formula; system; theory; remark; A_iso(⁶⁹Ga) [MHz]; b(⁶⁹Ga) (axial hf term, A∥ = a + 2b) [MHz]
wurtzite GaN; Fe-on-Ga substitution paired with a P-on-N substitution, charge -1, spin 2, about Cs symmetry, nucleus: Ga with 4 N at 1.91 to 1.96 Å, 3.14 Å from the atom with the most spin, mean of 2 alike; HSE; the isotropic part lacks core polarization; 13.7; 0.82
monoclinic Ga₂O₃; S-on-O substitution, charge +1, spin 1/2, on the O site with 3 Ga at a mean 1.91 Å, about C1 symmetry, nucleus: Ga with 6 O at 1.92 to 2.06 Å, 3.25 Å from the atom with the most spin; HSE; "this charge is never the stable one; the isotropic part lacks core polarization"; -23.1; -0.37